{"compound": "single gas-phase pair of neutral Co and Sr atoms", "system": "minimum-energy electronic state among those found", "method": "scalar-relativistic r²SCAN", "ΔE from the lowest to the next-lowest electronic configuration found at R = 2.2 Å [eV]": 0.46}
{"compound": "single gas-phase pair of neutral He and Cd atoms", "system": "minimum-energy electronic state among those found", "method": "scalar-relativistic r²SCAN", "ΔE from the lowest to the next-lowest electronic configuration found at R = 0.3 Å [eV]": 0.11, "ΔE from the lowest to the next-lowest electronic configuration found at R = 0.35 Å [eV]": 0.04, "ΔE from the lowest to the next-lowest electronic configuration found at R = 0.4 Å [eV]": 0.07, "ΔE from the lowest to the next-lowest electronic configuration found at R = 0.45 Å [eV]": 0.06, "ΔE from the lowest to the next-lowest electronic configuration found at R = 0.5 Å [eV]": 0.04, "ΔE from the lowest to the next-lowest electronic configuration found at R = 0.6 Å [eV]": 0.06}
{"compound": "single gas-phase pair of neutral F and Pb atoms", "system": "minimum-energy electronic state among those found", "method": "scalar-relativistic r²SCAN", "ΔE from the lowest to the next-lowest electronic configuration found at R = 0.9 Å [eV]": 0.03}
{"compound": "single gas-phase pair of neutral Pt and Hg atoms", "system": "minimum-energy electronic state among those found", "method": "scalar-relativistic r²SCAN", "ΔE from the lowest to the next-lowest electronic configuration found at R = 0.5 Å [eV]": 0.27, "ΔE from the lowest to the next-lowest electronic configuration found at R = 1.1 Å [eV]": 0.34, "ΔE from the lowest to the next-lowest electronic configuration found at R = 1.2 Å [eV]": 0.46, "ΔE from the lowest to the next-lowest electronic configuration found at R = 1.3 Å [eV]": 0.74, "ΔE from the lowest to the next-lowest electronic configuration found at R = 2 Å [eV]": 0.72, "ΔE from the lowest to the next-lowest electronic configuration found at R = 2.2 Å [eV]": 0.37}
{"compound": "an isolated pair of neutral Ni and Mo atoms", "system": "lowest electronic state found", "method": "scalar-relativistic r²SCAN", "ΔE from the lowest to the next-lowest electronic configuration found at R = 0.9 Å [eV]": 0.80, "ΔE from the lowest to the next-lowest electronic configuration found at R = 1 Å [eV]": 0.51, "ΔE from the lowest to the next-lowest electronic configuration found at R = 1.1 Å [eV]": 0.31, "ΔE from the lowest to the next-lowest electronic configuration found at R = 1.2 Å [eV]": 0.25, "ΔE from the lowest to the next-lowest electronic configuration found at R = 1.3 Å [eV]": 0.34, "ΔE from the lowest to the next-lowest electronic configuration found at R = 1.4 Å [eV]": 0.44}
{"compound": "single gas-phase pair of neutral P and Lu atoms", "system": "minimum-energy electronic state among those found", "method": "scalar-relativistic r²SCAN", "ΔE from the lowest to the next-lowest electronic configuration found at R = 0.9 Å [eV]": 0.57, "ΔE from the lowest to the next-lowest electronic configuration found at R = 1 Å [eV]": 0.45, "ΔE from the lowest to the next-lowest electronic configuration found at R = 1.1 Å [eV]": 0.70, "ΔE from the lowest to the next-lowest electronic configuration found at R = 1.2 Å [eV]": 0.10, "ΔE from the lowest to the next-lowest electronic configuration found at R = 1.3 Å [eV]": 0.34, "ΔE from the lowest to the next-lowest electronic configuration found at R = 1.4 Å [eV]": 0.28}
{"compound": "single gas-phase pair of neutral Ge and Pb atoms", "system": "minimum-energy electronic state among those found", "method": "scalar-relativistic r²SCAN", "ΔE from the lowest to the next-lowest electronic configuration found at R = 0.35 Å [eV]": 0.01, "ΔE from the lowest to the next-lowest electronic configuration found at R = 0.4 Å [eV]": 0.77, "ΔE from the lowest to the next-lowest electronic configuration found at R = 0.45 Å [eV]": 0.18, "ΔE from the lowest to the next-lowest electronic configuration found at R = 0.5 Å [eV]": 0.57, "ΔE from the lowest to the next-lowest electronic configuration found at R = 0.6 Å [eV]": 0.38, "ΔE from the lowest to the next-lowest electronic configuration found at R = 1.8 Å [eV]": 0.65}
{"compound": "single gas-phase pair of neutral Nb and In atoms", "system": "minimum-energy electronic state among those found", "method": "scalar-relativistic r²SCAN", "ΔE from the lowest to the next-lowest electronic configuration found at R = 1.6 Å [eV]": 0.10, "ΔE from the lowest to the next-lowest electronic configuration found at R = 1.8 Å [eV]": 0.10, "ΔE from the lowest to the next-lowest electronic configuration found at R = 2 Å [eV]": 0.31, "ΔE from the lowest to the next-lowest electronic configuration found at R = 2.2 Å [eV]": 0.46, "ΔE from the lowest to the next-lowest electronic configuration found at R = 2.4 Å [eV]": 0.60}